DFT results

orthorhombic Ba₂ZrSnS₆ (space group Pmn2₁, orthorhombic) was studied in r2SCAN meta-GGA, where its mass per unit volume equals 4.321 g/cm³, its average nearest-neighbor distance equals 2.653 angstrom, its unit cell dimension a equals 7.000 angstrom, its cell length b equals 6.327 angstrom, its unit-cell edge length c equals 11.75 angstrom and its mean bond length between the Zr site and its 6 nearest neighbours equals 2.578 angstrom.